Calculations on a neutral As vacancy (site 2 of 3) in In8As7Sb [I-42m] (32-atom cell) with DFT-HSE06 yield a computed max. energy gap near E_F of 0.439 eV and a computed HOMO-LUMO gap of 0.000 eV.
With HISS, we obtain for the chalcopyrite CuBSe2(110) surface (7.4 Å film) an E_vac − E_VBM of 6.2 eV.
With DFT-HSE06, we obtain for a (001)-oriented film of Y2C (about 8 Å thick, with Sc for the outermost Y) (remark: doubtful: this k-mesh is coarse for a metal) a work function φ of 2.8 eV.
With DFT-r2SCAN, we obtain for the tetragonal PtCoZr4(100) surface [I422, No. 97] (13.0 Å film) a surface formation energy of 1.9 J m-2.
Calculations on a sheet of GaSF with HSE12s (remark: doubtful) yield an E_vac − E_VBM of 8.0 eV.
With DFT-HSE06, we obtain for the (110) surface of HfTaC2 [P4/nmm] (6.8 Å film) (remark: doubtful) a work function φ of 3.4 eV.
Calculations on the (110) surface of U2PtC2 [I4/mmm] (7.4 Å film) with DFT (LDA) yield a magnetic moment of 0.5 μ_B/atom.
With RPA@r2SCAN, we obtain for Na6TeSeH2 [Fm-3m] (remark: doubtful: it includes the strain energy of another functional's geometry) a formation energy from the elements of -0.9 eV atom⁻¹.
Calculations on a neutral oxygen vacancy defect (Vac_O) (site 1 of 6) in triclinic WZn2CuO6 [P1, No. 1] (30-atom cell, from the pure elements) with AM05 (remark: doubtful: it includes the strain energy of another functional's geometry) yield a formation enthalpy of 3.1 eV.
Calculations on a neutral Al-on-Co antisite in CoAl4 [I4/mmm] (25-atom cell) with MGGAC yield a D(E) averaged from about 0.4 eV below to about 0.4 eV above E_F of 0.340 states/eV per atom.
Calculations on hexagonal Ag3Cu3La2Sr [P-62m, No. 189] with PET-OMAD-S (machine-learned potential) (remark: doubtful: it relaxed to a cell whose proportions differ from the given one's by over 8%) yield a speed of sound (shear waves, polycrystal) of 1.558 km s⁻¹ and a Debye temperature derived from elastic moduli of 186.2 K.
Calculations on the orthorhombic La4SbSe2S(110) surface [Imma, No. 74] (12.2 Å film) with HISS (remark: doubtful: it includes the strain energy of another functional's geometry) yield a surface formation energy of 0.5 J m-2.
With MS2, we obtain for Sc4C2SbTe [P-6m2] a D(E) averaged from about 0.4 eV below to about 0.4 eV above E_F of 0.313 states/eV per atom.
Calculations on the (100) surface of LaNiAs2 [P4/nmm] (4.0 Å film) with DFT-PBEsol yield a surface formation energy of 0.9 J m-2.
Calculations on a neutral carbon vacancy defect (Vac_C) (next to 3 Ta and 3 Ti) in trigonal Al2Ta5TiC4 [P-3m1, No. 164] (48-atom cell, from the pure elements) with r2SCAN+SOC (remark: doubtful: it includes the strain energy of another functional's geometry) yield a formation enthalpy of 2.1 eV.
With DFT-PBEsol, we obtain for a neutral titanium vacancy defect (Vac_Ti) in monoclinic Co4IrRu2Ti [C2/m, No. 12] (32-atom cell) (remark: doubtful: the cell isn't fully relaxed) a D(E) averaged from about 0.4 eV below to about 0.4 eV above E_F of 1.372 states/eV per atom, a spin polarization near the Fermi level of 0.44 %, a total spin magnetic moment of the cell of 0.747 Bohr magnetons and a maximum site-projected spin moment of 0.674 Bohr magnetons.